Calculations on an isolated pair of neutral Zr and Nb atoms (lowest electronic state found, classical scattering by the repulsive part of the potential, by centre-of-mass energy) with scalar-relativistic PBE0 (remark: not checked against measurements) yield a momentum-transport cross section for collisions at 100 eV of 4.58 Å², a momentum-transport cross section for collisions at 300 eV of 3.03 Å², a momentum-transport cross section for collisions at 1000 eV of 1.69 Å² and a momentum-transport cross section for collisions at 3000 eV of 0.879 Å².

With scalar-relativistic Hartree-Fock, we obtain for an isolated system of one neutral neon atom and one neutral silver atom (collision treated classically, repulsive wall only, lowest state found, as a function of relative translational energy) (remark: not checked against measurements) a momentum-transport cross section for collisions at 100 eV of 3.35 Å², a momentum-transport cross section for collisions at 300 eV of 1.94 Å², a momentum-transport cross section for collisions at 1000 eV of 0.962 Å² and a momentum-transport cross section for collisions at 3000 eV of 0.451 Å².

Calculations on an isolated pair of neutral Cs and Hg atoms (lowest electronic state found, classical scattering by the repulsive part of the potential, by centre-of-mass energy) with scalar-relativistic r²SCAN (remark: not checked against measurements) yield a momentum-transport cross section for collisions at 100 eV of 6.14 Å², a momentum-transport cross section for collisions at 300 eV of 3.99 Å², a momentum-transport cross section for collisions at 1000 eV of 2.34 Å² and a momentum-transport cross section for collisions at 3000 eV of 1.30 Å².

With scalar-relativistic CCSD(T), we obtain for an isolated system of one neutral yttrium atom and one neutral lutetium atom (collision treated classically, repulsive wall only, lowest state found, as a function of relative translational energy) (remark: not checked against measurements; less sure, as one determinant describes the pair poorly) a momentum-transport cross section for collisions at 3000 eV of 1.01 Å².

With scalar-relativistic PBE0, we obtain for an isolated system of one neutral arsenic atom and one neutral niobium atom (collision treated classically, repulsive wall only, lowest state found, as a function of relative translational energy) (remark: not checked against measurements) a momentum-transport cross section for collisions at 100 eV of 4.50 Å², a momentum-transport cross section for collisions at 300 eV of 2.78 Å², a momentum-transport cross section for collisions at 1000 eV of 1.48 Å² and a momentum-transport cross section for collisions at 3000 eV of 0.796 Å².

Calculations on an isolated pair of neutral Ne and Sb atoms (lowest electronic state found, classical scattering by the repulsive part of the potential, by centre-of-mass energy) with scalar-relativistic PBE0 (remark: not checked against measurements) yield a momentum-transport cross section for collisions at 100 eV of 3.45 Å², a momentum-transport cross section for collisions at 300 eV of 2.09 Å², a momentum-transport cross section for collisions at 1000 eV of 1.02 Å² and a momentum-transport cross section for collisions at 3000 eV of 0.477 Å².

Calculations on an isolated system of one neutral lithium atom and one neutral calcium atom (collision treated classically, repulsive wall only, lowest state found, as a function of relative translational energy) with scalar-relativistic ωB97M-V (remark: not checked against measurements) yield a momentum-transport cross section for collisions at 100 eV of 1.73 Å², a momentum-transport cross section for collisions at 300 eV of 0.765 Å², a momentum-transport cross section for collisions at 1000 eV of 0.289 Å² and a momentum-transport cross section for collisions at 3000 eV of 0.0962 Å².

With scalar-relativistic PBE0, we obtain for an isolated pair of neutral Ga and Rb atoms (lowest electronic state found, classical scattering by the repulsive part of the potential, by centre-of-mass energy) (remark: not checked against measurements) a momentum-transport cross section for collisions at 100 eV of 4.26 Å², a momentum-transport cross section for collisions at 300 eV of 2.55 Å², a momentum-transport cross section for collisions at 1000 eV of 1.40 Å² and a momentum-transport cross section for collisions at 3000 eV of 0.733 Å².

With scalar-relativistic PBE0, we obtain for an isolated system of one neutral magnesium atom and one neutral rhenium atom (collision treated classically, repulsive wall only, lowest state found, as a function of relative translational energy) (remark: not checked against measurements) a momentum-transport cross section for collisions at 100 eV of 3.82 Å², a momentum-transport cross section for collisions at 300 eV of 2.28 Å², a momentum-transport cross section for collisions at 1000 eV of 1.16 Å² and a momentum-transport cross section for collisions at 3000 eV of 0.585 Å².

Calculations on an isolated system of one neutral sulfur atom and one neutral technetium atom (collision treated classically, repulsive wall only, lowest state found, as a function of relative translational energy) with scalar-relativistic MP2 (remark: not checked against measurements) yield a momentum-transport cross section for collisions at 100 eV of 3.71 Å², a momentum-transport cross section for collisions at 300 eV of 2.34 Å², a momentum-transport cross section for collisions at 1000 eV of 1.19 Å² and a momentum-transport cross section for collisions at 3000 eV of 0.575 Å².

Calculations on an isolated system of one neutral platinum atom and one neutral gold atom (collision treated classically, repulsive wall only, lowest state found, as a function of relative translational energy) with scalar-relativistic CCSD(T) (remark: not checked against measurements) yield a momentum-transport cross section for collisions at 100 eV of 5.80 Å² and a momentum-transport cross section for collisions at 300 eV of 3.88 Å².

With scalar-relativistic LDA, we obtain for an isolated system of one neutral beryllium atom and one neutral arsenic atom (collision treated classically, repulsive wall only, lowest state found, as a function of relative translational energy) (remark: not checked against measurements) a momentum-transport cross section for collisions at 100 eV of 1.94 Å², a momentum-transport cross section for collisions at 300 eV of 1.02 Å², a momentum-transport cross section for collisions at 1000 eV of 0.438 Å² and a momentum-transport cross section for collisions at 3000 eV of 0.169 Å².

Calculations on an isolated system of one neutral fluorine atom and one neutral hafnium atom (collision treated classically, repulsive wall only, lowest state found, as a function of relative translational energy) with scalar-relativistic MP2 (remark: not checked against measurements) yield a momentum-transport cross section for collisions at 100 eV of 2.87 Å², a momentum-transport cross section for collisions at 300 eV of 1.78 Å², a momentum-transport cross section for collisions at 1000 eV of 0.953 Å² and a momentum-transport cross section for collisions at 3000 eV of 0.471 Å².

Calculations on an isolated system of one neutral strontium atom and one neutral niobium atom (collision treated classically, repulsive wall only, lowest state found, as a function of relative translational energy) with scalar-relativistic PBE0 (remark: not checked against measurements) yield a momentum-transport cross section for collisions at 100 eV of 4.90 Å², a momentum-transport cross section for collisions at 300 eV of 3.09 Å², a momentum-transport cross section for collisions at 1000 eV of 1.65 Å² and a momentum-transport cross section for collisions at 3000 eV of 0.857 Å².

With scalar-relativistic MP2, we obtain for an isolated pair of neutral I and Tl atoms (lowest electronic state found, classical scattering by the repulsive part of the potential, by centre-of-mass energy) (remark: not checked against measurements) a momentum-transport cross section for collisions at 100 eV of 6.11 Å², a momentum-transport cross section for collisions at 300 eV of 4.03 Å², a momentum-transport cross section for collisions at 1000 eV of 2.35 Å² and a momentum-transport cross section for collisions at 3000 eV of 1.31 Å².

Calculations on an isolated pair of neutral Cd and Te atoms (lowest electronic state found, classical scattering by the repulsive part of the potential, by centre-of-mass energy) with scalar-relativistic MP2 (remark: not checked against measurements; less sure, as one determinant describes the pair poorly) yield a momentum-transport cross section for collisions at 300 eV of 3.58 Å² and a momentum-transport cross section for collisions at 1000 eV of 2.05 Å².

Calculations on an isolated system of one neutral phosphorus atom and one neutral manganese atom (collision treated classically, repulsive wall only, lowest state found, as a function of relative translational energy) with scalar-relativistic ωB97M-V (remark: not checked against measurements) yield a momentum-transport cross section for collisions at 100 eV of 2.99 Å², a momentum-transport cross section for collisions at 300 eV of 1.80 Å², a momentum-transport cross section for collisions at 1000 eV of 0.870 Å² and a momentum-transport cross section for collisions at 3000 eV of 0.395 Å².

Calculations on an isolated pair of neutral Pd and Cs atoms (lowest electronic state found, classical scattering by the repulsive part of the potential, by centre-of-mass energy) with scalar-relativistic MP2 (remark: not checked against measurements; less sure, as one determinant describes the pair poorly) yield a momentum-transport cross section for collisions at 1000 eV of 2.04 Å² and a momentum-transport cross section for collisions at 3000 eV of 1.10 Å².

With scalar-relativistic MP2, we obtain for an isolated system of one neutral barium atom and one neutral hafnium atom (collision treated classically, repulsive wall only, lowest state found, as a function of relative translational energy) (remark: not checked against measurements) a momentum-transport cross section for collisions at 100 eV of 5.83 Å², a momentum-transport cross section for collisions at 300 eV of 3.74 Å² and a momentum-transport cross section for collisions at 1000 eV of 2.13 Å².

With scalar-relativistic Hartree-Fock, we obtain for an isolated pair of neutral Sc and Pt atoms (lowest electronic state found, classical scattering by the repulsive part of the potential, by centre-of-mass energy) (remark: not checked against measurements) a momentum-transport cross section for collisions at 100 eV of 4.21 Å², a momentum-transport cross section for collisions at 300 eV of 2.71 Å², a momentum-transport cross section for collisions at 1000 eV of 1.54 Å² and a momentum-transport cross section for collisions at 3000 eV of 0.820 Å².

Calculations on an isolated pair of neutral Si and Ir atoms (lowest electronic state found, classical scattering by the repulsive part of the potential, by centre-of-mass energy) with scalar-relativistic ωB97M-V (remark: not checked against measurements) yield a momentum-transport cross section for collisions at 100 eV of 3.86 Å², a momentum-transport cross section for collisions at 300 eV of 2.45 Å², a momentum-transport cross section for collisions at 1000 eV of 1.29 Å² and a momentum-transport cross section for collisions at 3000 eV of 0.656 Å².

Calculations on an isolated system of one neutral yttrium atom and one neutral ruthenium atom (collision treated classically, repulsive wall only, lowest state found, as a function of relative translational energy) with scalar-relativistic CCSD(T) (remark: not checked against measurements; less sure, as one determinant describes the pair poorly) yield a momentum-transport cross section for collisions at 100 eV of 4.44 Å², a momentum-transport cross section for collisions at 300 eV of 2.99 Å² and a momentum-transport cross section for collisions at 1000 eV of 1.73 Å².

With scalar-relativistic PBE0, we obtain for an isolated system of one neutral gallium atom and one neutral zirconium atom (collision treated classically, repulsive wall only, lowest state found, as a function of relative translational energy) (remark: not checked against measurements) a momentum-transport cross section for collisions at 100 eV of 4.27 Å², a momentum-transport cross section for collisions at 300 eV of 2.61 Å², a momentum-transport cross section for collisions at 1000 eV of 1.42 Å² and a momentum-transport cross section for collisions at 3000 eV of 0.760 Å².

With scalar-relativistic Hartree-Fock, we obtain for an isolated pair of neutral H and F atoms (lowest electronic state found, classical scattering by the repulsive part of the potential, by centre-of-mass energy) (remark: not checked against measurements) a momentum-transport cross section for collisions at 100 eV of 0.367 Å², a momentum-transport cross section for collisions at 300 eV of 0.157 Å² and a momentum-transport cross section for collisions at 1000 eV of 0.0425 Å².